Relaxed structures from a DFT study of Li on Zn's site next to N on O's site in InGaZnO4 (P2/m)

They can include metastable forms and reference structures, such as a clean host or a free molecule. Learned potentials proposed many of the starting structures, and made any amorphous part.

A periodic cell (Ga24In24LiNO95Zn23, charge -2), relaxed in HSE06:
168
Lattice="-6.6269 -7.6318 8.5523 -6.6422 7.5823 -8.6074 -3.3892 -9.5682 -8.6349" pbc="T T T"
N -9.953 -1.945 -14.525
O -13.353 -5.82 -12.823
O -6.693 -5.802 -12.791
O -8.169 -3.038 -12.801
O -9.995 -5.787 -12.698
O -8.302 2.835 -12.66
In -9.971 -1.955 -12.182
In -11.675 -4.833 -11.686
In -8.346 -4.83 -11.66
In -6.686 -1.979 -11.663
In -8.35 0.905 -11.665
O -8.424 -1.061 -10.78
O -11.697 -6.756 -10.699
O -8.364 -6.74 -10.563
O -10.005 -3.867 -10.627
O -6.679 -3.9 -10.631
Zn -8.37 -1.024 -8.809
Zn -11.678 -6.739 -8.71
Zn -5.011 -6.749 -8.658
Ga -10.019 -3.867 -8.719
Zn -6.683 -3.866 -8.662
Ga -13.375 -9.622 -8.633
Ga -6.71 -9.602 -8.608
Ga -8.367 -6.74 -8.619
Ga -5.042 -1.002 -8.595
Ga -6.691 1.853 -8.594
O -13.383 -7.729 -8.465
O -6.765 -7.712 -8.428
O -8.424 -4.85 -8.429
O -10.059 -2.003 -8.406
O -6.728 3.73 -8.408
O -9.97 -7.662 -8.322
O -11.597 -4.795 -8.335
O -4.974 -4.78 -8.288
O -6.659 -1.905 -8.312
O -8.279 0.896 -8.316
O -13.339 -9.622 -6.512
O -6.764 -9.598 -6.465
O -14.999 -6.751 -6.504
O -8.389 -6.745 -6.464
O -9.955 -9.553 -6.359
O -11.596 -6.691 -6.368
O -4.983 -6.658 -6.356
O -10.037 -3.888 -6.43
O -3.405 -3.859 -6.418
O -13.241 -3.839 -6.383
O -6.619 -3.81 -6.354
O -11.69 -1.034 -6.447
O -5.06 -1.016 -6.443
O -6.712 1.837 -6.448
O -9.912 1.884 -6.357
O -8.351 4.68 -6.436
Ga -15 -10.53 -6.272
O -8.272 -0.965 -6.31
O -4.914 4.741 -6.341
Zn -4.977 -10.482 -6.17
Ga -9.988 -7.671 -6.168
Ga -3.348 -7.681 -6.213
Ga -11.627 -4.809 -6.167
Zn -11.674 -10.549 -6.085
Ga -8.34 -10.523 -6.148
Zn -13.325 -7.698 -6.097
Zn -6.67 -7.671 -6.063
Zn -8.342 -4.806 -6.08
Ga -5.002 -4.795 -6.131
Zn -9.991 -1.955 -6.081
Ga -6.667 -1.929 -6.141
Ga -8.305 0.908 -6.14
Zn -4.998 0.928 -6.053
Zn -3.345 -1.928 -6.032
Zn -6.639 3.792 -6.044
O -8.363 -10.534 -4.207
O -9.997 -7.676 -4.222
O -3.369 -7.436 -4.189
O -11.653 -4.821 -4.218
O -5.026 -4.767 -4.188
O -13.299 -1.977 -4.219
O -6.659 -1.935 -4.197
O -8.31 0.92 -4.196
O -9.995 -13.402 -4.096
O -5.133 -10.572 -4.092
O -11.619 -10.541 -4.101
O -13.28 -7.673 -4.112
O -6.668 -7.638 -4.08
O -8.306 -4.791 -4.088
O -9.967 -1.932 -4.077
O -3.31 -1.899 -4.051
O -11.591 0.922 -4.081
O -4.967 0.94 -4.069
In -11.664 -12.459 -3.098
In -8.35 -12.441 -3.093
In -9.996 -9.584 -3.098
In -6.676 -9.57 -3.065
In -11.653 -6.727 -3.112
In -8.33 -6.713 -3.095
In -13.298 -3.865 -3.087
In -9.985 -3.854 -3.097
In -6.663 -3.839 -3.078
In -3.344 -3.823 -3.061
In -11.641 -0.995 -3.054
In -8.317 -0.986 -3.082
In -4.991 -0.972 -3.061
In -9.96 1.864 -3.057
In -6.641 1.881 -3.072
In -5.009 -6.689 -3.05
In -1.662 -0.959 -3.002
In -3.318 1.882 -3.039
O -11.697 -14.372 -2.102
O -6.732 -11.504 -2.063
O -8.364 -8.628 -2.085
O -10.008 -5.781 -2.102
O -11.651 -2.933 -2.085
O -5.026 -2.884 -2.066
O -6.67 -0.036 -2.076
O -8.352 -14.335 -1.973
O -9.999 -11.485 -1.977
O -11.65 -8.63 -1.983
O -5.007 -8.605 -2.012
O -13.3 -5.784 -1.985
O -6.673 -5.74 -1.954
O -3.371 -5.703 -2.029
O -8.308 -2.896 -1.971
O -9.949 -0.041 -1.957
O -1.685 -2.876 -1.927
O -3.342 -0.013 -1.933
Zn -6.686 -11.475 -0.089
Zn -8.327 -8.617 -0.098
Ga -5.015 -8.618 -0.101
Zn -9.979 -5.753 -0.114
Zn -3.343 -5.728 -0.058
Zn -11.637 -2.869 -0.085
Zn -4.992 -2.877 -0.079
Zn -6.643 -0.032 -0.084
Ga -8.377 -14.36 -0.018
Ga -10.009 -11.492 -0.039
Ga -6.672 -5.758 -0.011
Ga -8.32 -2.901 -0.023
Ga -1.692 -2.85 0.027
O -8.405 -12.457 0.167
O -10.054 -9.606 0.162
O -11.697 -6.75 0.16
O -5.065 -6.742 0.172
O -6.708 -3.875 0.185
O -8.348 -1.028 0.168
O -1.739 -0.997 0.21
O -9.95 -15.288 0.273
O -6.609 -9.525 0.267
O -8.274 -6.677 0.279
O -9.911 -3.825 0.261
O -3.296 -3.792 0.323
O -11.575 -0.953 0.293
O -4.943 -0.946 0.305
O -6.69 -5.769 2.138
O -8.251 -8.573 2.227
O -9.902 -5.72 2.232
O -8.339 -2.92 2.15
O -4.924 -2.839 2.284
Zn -8.324 -12.422 2.516
Ga -6.632 -9.54 2.454
Ga -8.291 -6.69 2.455
Zn -4.986 -6.694 2.548
Ga -9.942 -3.835 2.456
Ga -3.303 -3.806 2.479
Zn -6.636 -3.834 2.556
O -8.305 -6.695 4.385
In -6.627 -5.753 5.568
O -6.657 -7.655 6.509
Li -6.628 -7.634 8.436

A periodic cell (Ga24In24LiNO95Zn23, charge +2, net moment 2 μB), relaxed in HSE06:
168
Lattice="-6.6269 -7.6318 8.5523 -6.6422 7.5823 -8.6074 -3.3892 -9.5682 -8.6349" pbc="T T T"
O -9.953 -1.923 -14.916
Ga -8.349 -2.899 -14.734
O -6.723 -5.799 -12.804
O -8.353 -2.914 -12.799
O -10.002 -0.04 -12.777
O -13.308 -5.833 -12.715
O -10.047 -5.771 -12.706
O -11.644 -2.976 -12.724
O -8.343 2.833 -12.607
In -8.355 -4.824 -11.703
In -10.001 -1.966 -11.707
In -6.691 -1.954 -11.661
In -11.639 -4.823 -11.569
In -8.341 0.904 -11.634
O -11.684 -6.768 -10.667
O -6.703 -3.887 -10.705
O -8.371 -1.023 -10.67
O -8.368 -6.719 -10.584
O -9.985 -3.858 -10.562
Zn -11.685 -6.721 -8.674
Zn -5.034 -6.701 -8.731
Zn -6.673 -3.88 -8.723
Zn -8.313 -1.063 -8.693
Zn -9.99 1.59 -8.668
Ga -13.362 -9.609 -8.615
Ga -6.736 -9.575 -8.604
Ga -8.368 -6.713 -8.639
Ga -10.013 -3.875 -8.606
Ga -5.016 -1.024 -8.61
Ga -6.639 1.824 -8.603
Ga -8.082 4.83 -8.576
O -13.41 -7.722 -8.498
O -6.756 -7.684 -8.458
O -11.632 -4.772 -8.364
O -8.398 -4.838 -8.425
O -10.061 -1.994 -8.411
O -6.62 3.716 -8.365
O -9.966 -7.625 -8.327
O -4.972 -4.78 -8.318
O -6.606 -1.952 -8.3
O -8.227 0.891 -8.315
O -8.377 4.589 -6.61
O -13.394 -9.587 -6.505
O -6.678 -9.507 -6.466
O -15.023 -6.746 -6.491
O -8.387 -6.73 -6.466
O -10.046 -3.907 -6.471
O -10.028 -9.444 -6.352
O -11.638 -6.657 -6.389
O -3.394 -3.871 -6.437
O -13.273 -3.849 -6.35
O -11.702 -1.08 -6.431
O -8.246 -1.023 -6.353
O -5.033 -1.037 -6.429
O -9.815 1.795 -6.426
O -6.678 1.814 -6.429
O -4.944 -6.653 -6.337
O -6.595 -3.841 -6.325
O -4.92 4.787 -6.291
Ga -8.357 -10.225 -6.226
Ga -10.019 -7.578 -6.16
Zn -11.699 -10.519 -6.112
Zn -5.018 -10.499 -6.084
Zn -13.335 -7.665 -6.066
Zn -6.655 -7.569 -6.069
Ga -3.348 -7.625 -6.122
Ga -11.658 -4.788 -6.147
Zn -8.323 -4.796 -6.073
Ga -4.982 -4.788 -6.128
Zn -9.985 -1.976 -6.066
Ga -6.623 -1.973 -6.142
Ga -8.215 0.815 -6.106
Zn -3.339 -1.954 -6.023
Zn -4.962 0.89 -6.035
Zn -6.556 3.74 -6.043
Ga -9.63 3.511 -5.818
O -8.341 -10.627 -4.393
O -9.93 -13.365 -4.24
O -10.001 -7.647 -4.224
O -11.651 -4.816 -4.212
O -4.997 -4.816 -4.178
O -13.328 -1.987 -4.185
O -6.671 -1.934 -4.205
O -8.311 0.916 -4.177
O -11.651 -10.513 -4.136
O -13.298 -7.657 -4.095
O -6.654 -7.647 -4.087
O -8.303 -4.796 -4.086
O -9.951 -1.944 -4.083
O -11.553 0.923 -4.085
O -3.29 -1.927 -4.028
O -4.959 0.928 -4.046
In -11.667 -12.445 -3.191
In -10.018 -9.576 -3.151
In -8.378 -12.437 -3.07
In -6.67 -9.577 -3.15
In -11.645 -6.722 -3.09
In -8.331 -6.714 -3.088
In -5.016 -6.699 -3.059
In -13.299 -3.881 -3.095
In -9.978 -3.864 -3.093
In -6.662 -3.848 -3.097
In -11.63 -1.017 -3.106
In -8.303 -1.009 -3.067
In -4.998 -0.994 -3.078
In -6.632 1.868 -3.052
In -3.39 -3.828 -3.018
In -1.685 -0.96 -3.035
In -3.321 1.883 -3.029
In -9.955 1.811 -2.924
O -11.656 -14.347 -2.175
O -8.357 -8.686 -2.162
O -6.736 -11.466 -2.123
O -9.999 -5.776 -2.089
O -11.664 -2.922 -2.098
O -5.058 -2.882 -2.094
O -8.384 -14.337 -1.998
O -10.01 -11.481 -2.042
O -11.646 -8.632 -2
O -5.019 -8.626 -1.978
O -13.291 -5.764 -1.976
O -6.663 -5.753 -1.95
O -3.378 -5.73 -1.979
O -8.319 -2.901 -1.954
O -6.662 -0.053 -2.043
O -9.963 -0.089 -1.929
O -3.335 -0.039 -1.888
O -1.736 -2.907 -1.79
Li -5.444 -2.644 -0.357
Zn -8.336 -8.637 -0.158
Ga -10.015 -11.489 -0.071
Zn -6.706 -11.464 -0.113
Zn -9.967 -5.778 -0.106
Zn -11.562 -2.885 -0.131
Zn -6.661 0.011 -0.07
Ga -8.373 -14.324 -0.034
Ga -5.049 -8.657 -0.033
Ga -6.695 -5.755 -0.024
Ga -8.358 -2.903 -0.025
O -8.408 -12.451 0.112
O -10.037 -9.621 0.127
O -11.676 -6.779 0.16
O -5.095 -6.779 0.215
O -8.359 -1.022 0.212
O -9.966 -15.242 0.264
O -6.645 -9.544 0.282
O -8.275 -6.716 0.269
O -6.798 -3.887 0.275
O -9.929 -3.841 0.305
O -11.579 -0.968 0.298
O -1.678 -0.939 0.287
O -4.956 -0.941 0.478
O -4.092 -3.682 0.55
N -4.513 -3.426 1.68
O -6.699 -5.848 2.159
O -9.898 -5.73 2.236
O -8.388 -2.884 2.19
O -8.269 -8.601 2.257
Ga -8.313 -6.737 2.44
Zn -6.774 -3.932 2.438
Ga -9.957 -3.848 2.448
Ga -6.667 -9.558 2.461
Zn -4.99 -6.738 2.546
Zn -8.339 -12.409 2.559
O -8.312 -6.706 4.392
In -6.624 -5.732 5.452
O -6.658 -7.649 6.5
Zn -6.588 -7.569 8.474

A periodic cell (Ga24In24LiNO95Zn23, charge +2, net moment 2 μB), relaxed in HSE06:
168
Lattice="-6.6269 -7.6318 8.5523 -6.6422 7.5823 -8.6074 -3.3892 -9.5682 -8.6349" pbc="T T T"
O -9.97 -1.936 -14.931
Ga -8.353 -2.912 -14.746
O -13.36 -5.782 -12.808
O -6.677 -5.748 -12.83
O -8.362 -2.923 -12.803
O -10 -0.063 -12.774
O -9.994 -5.765 -12.677
O -11.68 -2.896 -12.67
O -8.279 2.774 -12.677
In -11.674 -4.83 -11.693
In -8.354 -4.819 -11.688
In -10.005 -1.977 -11.676
In -6.693 -1.973 -11.702
In -8.325 0.867 -11.645
O -11.709 -6.757 -10.7
O -6.706 -3.875 -10.684
O -8.353 -1.044 -10.665
O -8.337 -6.726 -10.567
O -10.004 -3.874 -10.557
Ga -13.391 -9.584 -8.667
Ga -6.715 -9.546 -8.661
Zn -11.68 -6.738 -8.719
Zn -5.025 -6.689 -8.701
Zn -6.692 -3.859 -8.712
Zn -8.332 -1.01 -8.683
Ga -8.351 -6.739 -8.629
Ga -10.017 -3.881 -8.618
Ga -11.647 -1.033 -8.594
Ga -5.046 -1.005 -8.584
Ga -6.687 1.849 -8.587
Ga -8.291 4.708 -8.597
O -13.396 -7.722 -8.434
O -6.716 -7.682 -8.404
O -8.394 -4.854 -8.4
O -10.042 -2 -8.397
O -6.702 3.735 -8.4
O -9.96 -7.663 -8.337
O -11.609 -4.814 -8.311
O -8.281 0.919 -8.286
O -5.002 -4.768 -8.24
O -6.629 -1.942 -8.247
O -6.832 -9.658 -6.519
O -13.365 -9.641 -6.488
O -9.872 -9.628 -6.521
O -15.025 -6.781 -6.488
O -8.383 -6.779 -6.477
O -10.049 -3.886 -6.466
O -11.701 -1.012 -6.458
O -11.588 -6.718 -6.371
O -3.398 -3.86 -6.392
O -13.247 -3.838 -6.38
O -5.05 -1.008 -6.375
O -6.706 1.857 -6.439
O -8.306 4.728 -6.376
O -4.966 -6.661 -6.267
O -8.252 -0.965 -6.298
O -9.897 1.89 -6.291
O -4.901 4.776 -6.32
Ga -9.981 -7.693 -6.193
Ga -11.636 -4.826 -6.179
O -6.622 -3.822 -6.231
Zn -11.666 -10.564 -6.116
Zn -5.043 -10.5 -6.05
Zn -13.313 -7.699 -6.106
Zn -6.677 -7.679 -6.075
Ga -3.356 -7.641 -6.113
Zn -8.353 -4.829 -6.139
Ga -5.003 -4.783 -6.124
Zn -9.985 -1.948 -6.076
Ga -6.65 -1.936 -6.134
Ga -8.287 0.915 -6.121
Zn -4.992 0.95 -6.08
Zn -3.354 -1.926 -6.014
Zn -6.615 3.787 -6.028
Ga -8.345 -10.51 -5.886
O -10.008 -7.758 -4.253
O -11.667 -4.838 -4.235
O -13.33 -1.973 -4.224
O -8.28 0.904 -4.164
O -9.966 -13.364 -4.091
O -11.608 -10.534 -4.139
O -8.365 -10.523 -4.065
O -13.292 -7.69 -4.121
O -6.663 -7.686 -4.084
O -8.4 -4.862 -4.141
O -5.003 -4.745 -4.131
O -6.64 -1.951 -4.144
O -9.969 -1.938 -4.093
O -11.622 0.93 -4.102
O -4.977 0.992 -4.082
O -3.418 -1.985 -3.963
In -6.787 -3.917 -3.247
In -11.661 -12.441 -3.117
In -8.366 -6.763 -3.121
In -11.66 -6.743 -3.129
In -5.015 -6.713 -3.078
In -13.293 -3.884 -3.101
In -10.032 -3.871 -3.116
In -3.275 -3.904 -3.09
In -11.644 -0.997 -3.112
In -8.332 -0.989 -3.066
In -1.682 -0.969 -3.052
In -5.022 -0.899 -3.136
In -9.96 1.865 -3.094
In -3.309 1.919 -3.095
In -8.344 -12.455 -2.989
In -10.033 -9.586 -2.997
In -6.664 -9.556 -2.976
In -6.641 1.899 -3.038
O -11.696 -14.359 -2.131
O -10.025 -5.805 -2.118
O -3.373 -5.74 -2.056
O -11.674 -2.912 -2.106
O -8.358 -14.361 -1.959
O -6.692 -11.494 -2.042
O -11.682 -8.636 -1.971
O -8.372 -8.622 -2.048
O -13.297 -5.787 -1.98
O -6.694 -5.775 -1.999
O -8.369 -2.911 -2
O -6.625 -0.067 -2.024
O -9.98 -0.032 -1.973
O -3.35 -0.014 -1.976
O -10.029 -11.5 -1.938
O -5.001 -8.593 -1.93
O -1.702 -2.883 -1.943
O -5.379 -3.033 -1.798
N -5.844 -2.792 -0.598
Zn -6.677 -11.469 -0.057
Zn -8.346 -8.62 -0.067
Zn -9.991 -5.774 -0.14
Ga -6.637 -5.839 -0.086
Zn -3.32 -5.689 -0.062
O -6.671 -3.772 -0.094
Zn -11.65 -2.888 -0.118
Ga -8.439 -2.833 -0.071
Zn -6.649 -0.025 -0.063
Ga -8.372 -14.344 -0.012
Ga -10.022 -11.487 0.001
O -8.388 -0.984 0.149
O -8.412 -12.459 0.174
O -10.066 -9.605 0.179
O -11.699 -6.763 0.184
O -5.024 -6.726 0.176
O -1.725 -0.985 0.206
O -9.979 -15.255 0.272
O -6.624 -9.517 0.294
O -8.264 -6.665 0.276
O -9.951 -3.833 0.254
O -11.58 -0.955 0.287
O -3.203 -3.795 0.384
Li -4.399 -2.489 0.536
O -6.681 -5.658 2.017
O -8.285 -2.937 2.03
O -9.891 -5.7 2.225
O -8.274 -8.554 2.257
O -4.882 -2.748 2.276
Ga -6.651 -9.537 2.443
Ga -8.272 -6.65 2.408
Ga -9.921 -3.827 2.418
Zn -8.308 -12.429 2.498
Zn -4.991 -6.65 2.521
Ga -3.245 -3.811 2.497
Zn -6.583 -3.776 2.601
O -8.279 -6.683 4.355
In -6.631 -5.733 5.535
O -6.674 -7.654 6.51
Zn -6.64 -7.618 8.501

A periodic cell (Ga24In24LiNO95Zn23, charge +3, net moment 1 μB), relaxed in HSE06:
168
Lattice="-6.6269 -7.6318 8.5523 -6.6422 7.5823 -8.6074 -3.3892 -9.5682 -8.6349" pbc="T T T"
O -9.951 -1.917 -14.925
Ga -8.349 -2.889 -14.735
O -6.729 -5.798 -12.802
O -8.354 -2.91 -12.804
O -10.004 -0.041 -12.786
O -13.329 -5.825 -12.737
O -10.075 -5.766 -12.727
O -11.651 -2.972 -12.727
O -8.339 2.836 -12.618
In -8.365 -4.82 -11.713
In -10.002 -1.963 -11.711
In -6.693 -1.952 -11.665
In -8.334 0.902 -11.666
In -11.642 -4.813 -11.558
O -11.69 -6.764 -10.678
O -6.714 -3.881 -10.706
O -8.373 -1.015 -10.676
O -8.379 -6.711 -10.596
O -9.984 -3.854 -10.569
Zn -10.053 -9.54 -8.685
Zn -11.687 -6.715 -8.679
Ga -8.372 -6.706 -8.65
Zn -5.039 -6.702 -8.728
Zn -6.674 -3.888 -8.727
Zn -8.298 -1.108 -8.705
Zn -9.946 1.423 -8.744
Ga -13.356 -9.605 -8.611
Ga -6.732 -9.575 -8.598
Ga -10.014 -3.877 -8.609
Ga -5.016 -1.026 -8.605
Ga -6.629 1.819 -8.61
Ga -8.005 4.861 -8.612
O -13.409 -7.718 -8.511
O -6.767 -7.685 -8.471
O -11.633 -4.769 -8.378
O -8.399 -4.837 -8.428
O -10.059 -1.995 -8.418
O -9.966 -7.615 -8.338
O -4.974 -4.78 -8.316
O -6.597 -1.966 -8.292
O -8.196 0.849 -8.297
O -6.595 3.715 -8.345
O -8.425 4.601 -6.658
O -13.394 -9.577 -6.51
O -6.677 -9.483 -6.473
O -15.021 -6.744 -6.494
O -8.39 -6.725 -6.466
O -10.048 -3.909 -6.476
O -9.824 1.803 -6.46
O -10.037 -9.418 -6.371
O -11.642 -6.647 -6.395
O -3.395 -3.869 -6.44
O -11.697 -1.087 -6.434
O -5.036 -1.037 -6.423
O -6.69 1.818 -6.428
O -4.944 -6.651 -6.341
O -13.271 -3.848 -6.349
O -6.597 -3.847 -6.312
O -8.248 -1.044 -6.345
O -4.925 4.797 -6.292
Ga -8.364 -10.157 -6.194
Ga -10.026 -7.554 -6.151
Zn -11.704 -10.502 -6.101
Zn -5.018 -10.474 -6.081
Zn -13.333 -7.657 -6.071
Ga -3.347 -7.62 -6.13
Zn -6.656 -7.546 -6.064
Ga -11.658 -4.784 -6.143
Zn -8.326 -4.794 -6.07
Ga -4.982 -4.787 -6.136
Zn -9.986 -1.987 -6.052
Ga -6.62 -1.982 -6.138
Ga -8.208 0.787 -6.118
Zn -6.539 3.741 -6.057
Zn -3.34 -1.954 -6.027
Zn -4.966 0.888 -6.035
Ga -9.491 3.44 -5.774
O -8.346 -10.617 -4.39
O -9.937 -13.362 -4.237
O -10.002 -7.646 -4.22
O -11.644 -4.817 -4.21
O -4.993 -4.816 -4.181
O -13.323 -1.982 -4.186
O -6.669 -1.932 -4.197
O -8.321 0.924 -4.189
O -11.646 -10.512 -4.133
O -13.289 -7.656 -4.101
O -6.66 -7.643 -4.084
O -8.304 -4.796 -4.08
O -9.943 -1.948 -4.069
O -11.551 0.924 -4.08
O -3.287 -1.925 -4.031
O -4.964 0.932 -4.046
In -11.678 -12.439 -3.172
In -8.388 -12.429 -3.064
In -10.025 -9.569 -3.131
In -6.669 -9.571 -3.139
In -11.645 -6.719 -3.085
In -8.332 -6.711 -3.082
In -5.018 -6.7 -3.073
In -13.292 -3.882 -3.112
In -9.971 -3.866 -3.079
In -6.657 -3.85 -3.112
In -11.627 -1.019 -3.102
In -8.298 -1.01 -3.055
In -4.994 -0.991 -3.088
In -6.638 1.868 -3.055
In -3.385 -3.829 -3.039
In -1.683 -0.956 -3.041
In -3.327 1.885 -3.022
In -9.963 1.808 -2.906
O -11.66 -14.346 -2.173
O -8.358 -8.681 -2.156
O -6.743 -11.465 -2.127
O -9.999 -5.778 -2.083
O -11.665 -2.925 -2.096
O -5.048 -2.885 -2.092
O -8.388 -14.329 -2.002
O -10.016 -11.479 -2.037
O -11.654 -8.628 -1.994
O -5.018 -8.621 -1.975
O -13.298 -5.76 -1.974
O -3.372 -5.737 -2
O -6.652 -0.06 -2.028
O -6.656 -5.743 -1.94
O -8.293 -2.907 -1.929
O -9.957 -0.093 -1.925
O -3.341 -0.048 -1.879
O -1.726 -2.905 -1.798
Li -5.607 -2.55 -0.433
Zn -9.964 -17.122 -0.16
Zn -8.337 -8.638 -0.154
Ga -10.016 -11.487 -0.064
Zn -6.707 -11.465 -0.113
Zn -9.967 -5.786 -0.103
Zn -11.539 -2.878 -0.137
Ga -8.372 -14.317 -0.032
Ga -5.053 -8.671 -0.03
Ga -6.694 -5.762 -0.023
Ga -8.364 -2.904 -0.001
O -8.409 -12.447 0.112
O -10.037 -9.618 0.129
O -11.673 -6.781 0.17
O -5.085 -6.781 0.223
O -8.35 -1.021 0.22
O -9.966 -15.232 0.261
O -6.649 -9.546 0.283
O -8.27 -6.715 0.279
O -9.927 -3.853 0.307
O -6.771 -3.879 0.333
O -11.574 -0.966 0.297
O -1.665 -0.93 0.291
O -4.083 -3.745 0.363
O -4.938 -1.004 0.526
N -4.42 -3.428 1.405
O -6.694 -5.853 2.164
O -9.899 -5.731 2.24
O -8.429 -2.867 2.185
O -8.269 -8.605 2.259
Ga -8.319 -6.747 2.444
Zn -8.337 -12.405 2.546
Ga -6.666 -9.561 2.462
Zn -6.904 -3.972 2.498
Ga -9.983 -3.852 2.456
Zn -4.993 -6.755 2.56
O -8.314 -6.701 4.394
In -6.626 -5.735 5.465
O -6.657 -7.651 6.502

A periodic cell (Ga24In24LiNO95Zn23, charge +1, net moment 1 μB), relaxed in HSE06:
168
Lattice="-6.6269 -7.6318 8.5523 -6.6422 7.5823 -8.6074 -3.3892 -9.5682 -8.6349" pbc="T T T"
O -9.956 -1.935 -14.906
Ga -8.35 -2.908 -14.729
O -6.715 -5.794 -12.806
O -8.35 -2.921 -12.79
O -9.998 -0.042 -12.767
O -13.273 -5.85 -12.677
O -10.023 -5.77 -12.695
O -11.636 -2.983 -12.719
O -8.342 2.823 -12.604
In -8.346 -4.831 -11.687
In -10.004 -1.974 -11.703
In -6.686 -1.962 -11.652
In -11.634 -4.837 -11.57
In -8.345 0.9 -11.617
O -11.664 -6.784 -10.653
O -6.697 -3.894 -10.692
O -8.372 -1.029 -10.66
O -8.359 -6.734 -10.576
O -9.983 -3.865 -10.55
Zn -11.681 -6.737 -8.665
Zn -5.028 -6.711 -8.731
Zn -6.673 -3.884 -8.709
Zn -8.324 -1.045 -8.681
Ga -13.367 -9.618 -8.628
Ga -6.744 -9.575 -8.635
Ga -8.362 -6.733 -8.628
Ga -10.012 -3.884 -8.598
Ga -5.013 -1.026 -8.616
Zn -10.011 1.681 -8.628
Ga -6.643 1.831 -8.597
O -13.41 -7.733 -8.489
Ga -8.137 4.815 -8.549
O -6.74 -7.688 -8.448
O -8.398 -4.852 -8.421
O -10.067 -1.999 -8.405
O -6.638 3.72 -8.39
O -9.967 -7.64 -8.311
O -11.627 -4.79 -8.341
O -4.97 -4.79 -8.307
O -6.612 -1.947 -8.305
O -8.246 0.914 -8.312
O -8.351 4.588 -6.584
O -13.39 -9.604 -6.503
O -6.723 -9.602 -6.486
O -15.022 -6.76 -6.483
O -8.378 -6.755 -6.471
O -10.041 -3.913 -6.467
O -9.853 1.878 -6.46
O -11.614 -6.697 -6.377
O -13.264 -3.859 -6.35
O -3.397 -3.882 -6.43
O -11.703 -1.063 -6.429
O -8.256 -0.991 -6.366
O -5.035 -1.036 -6.439
O -6.677 1.822 -6.441
Ga -8.351 -10.522 -6.317
O -9.975 -9.545 -6.349
O -4.957 -6.681 -6.332
O -6.599 -3.841 -6.336
O -4.916 4.78 -6.297
Ga -9.986 -7.667 -6.181
Ga -6.634 -1.962 -6.154
Zn -11.683 -10.532 -6.12
Zn -5.033 -10.519 -6.09
Zn -13.327 -7.681 -6.065
Zn -6.671 -7.663 -6.088
Ga -3.352 -7.636 -6.118
Ga -11.647 -4.819 -6.15
Zn -8.32 -4.822 -6.081
Ga -4.99 -4.808 -6.132
Zn -9.987 -1.972 -6.083
Ga -8.252 0.869 -6.134
Zn -3.335 -1.953 -6.036
Zn -4.964 0.893 -6.049
Zn -6.576 3.748 -6.035
O -8.334 -10.635 -4.342
O -9.923 -13.363 -4.23
O -9.996 -7.673 -4.237
O -11.656 -4.83 -4.214
O -5 -4.83 -4.184
O -13.329 -1.999 -4.189
O -6.677 -1.938 -4.224
O -8.328 0.925 -4.207
O -11.657 -10.524 -4.134
O -13.304 -7.667 -4.09
O -6.648 -7.664 -4.099
O -8.305 -4.808 -4.096
O -9.959 -1.952 -4.1
O -11.55 0.923 -4.099
O -4.955 0.93 -4.062
O -3.288 -1.929 -4.042
In -11.654 -12.451 -3.189
In -9.99 -9.601 -3.184
In -6.685 -9.598 -3.171
In -8.359 -12.438 -3.063
In -11.64 -6.74 -3.101
In -8.327 -6.729 -3.104
In -5.02 -6.707 -3.056
In -13.304 -3.888 -3.079
In -9.981 -3.873 -3.102
In -6.667 -3.852 -3.105
In -11.631 -1.016 -3.119
In -8.313 -1.008 -3.101
In -4.996 -0.99 -3.081
In -6.631 1.868 -3.073
In -3.391 -3.829 -3.024
In -1.681 -0.96 -3.048
In -3.312 1.884 -3.048
In -9.946 1.817 -2.94
O -11.651 -14.351 -2.174
O -8.354 -8.682 -2.154
O -6.714 -11.47 -2.095
O -9.997 -5.788 -2.1
O -11.661 -2.925 -2.104
O -5.063 -2.886 -2.125
O -6.685 -0.047 -2.093
O -8.381 -14.346 -1.991
O -10.009 -11.49 -2.025
O -11.632 -8.646 -2.003
O -5.022 -8.632 -1.979
O -13.287 -5.777 -1.975
O -6.67 -5.761 -1.962
O -3.386 -5.719 -1.959
O -8.327 -2.901 -1.977
O -9.968 -0.087 -1.946
O -3.31 -0.02 -1.932
O -1.752 -2.915 -1.786
Li -5.406 -2.622 -0.374
Zn -8.331 -8.634 -0.16
Ga -10.012 -11.496 -0.067
Zn -6.698 -11.47 -0.099
Zn -9.966 -5.777 -0.114
Zn -11.576 -2.89 -0.13
Zn -6.678 0.014 -0.114
Ga -8.372 -14.335 -0.034
Ga -5.049 -8.648 -0.04
Ga -6.693 -5.738 -0.028
Ga -8.351 -2.906 -0.04
O -8.405 -12.461 0.126
O -10.033 -9.625 0.144
O -11.676 -6.779 0.154
O -5.099 -6.77 0.203
O -6.787 -3.877 0.233
O -8.369 -1.023 0.187
O -9.963 -15.254 0.267
O -6.64 -9.544 0.292
O -8.27 -6.711 0.272
O -9.929 -3.839 0.289
O -11.584 -0.969 0.291
O -1.682 -0.938 0.255
O -4.983 -0.848 0.305
O -4.148 -3.324 0.723
N -4.556 -3.003 1.948
O -6.689 -5.798 2.145
O -9.895 -5.726 2.229
O -8.366 -2.895 2.173
O -8.26 -8.589 2.256
Ga -8.294 -6.713 2.426
Ga -9.94 -3.844 2.441
Zn -6.663 -3.848 2.406
Ga -6.662 -9.56 2.455
Zn -4.994 -6.711 2.532
Zn -8.336 -12.418 2.56
Ga -3.136 -3.954 2.764
O -8.295 -6.698 4.374
In -6.617 -5.726 5.438
O -6.652 -7.647 6.484
Zn -6.598 -7.582 8.461
